Computed values

NbVF₆ [Fm3̄m, cubic], zirconium at the niobium position, 1 out of 4 by HSE06 (remark: not the ground state) -> net spin magnetic moment per cell 9 μ_B, max. atomic spin moment m_s 2.685 μ_B
Au₄Ag₄GaSn [C2, monoclinic] by v2-sregTM -> near-Fermi-level density of states (DOS, window half-width ≈ 0.4 eV) 0.280 states/eV per atom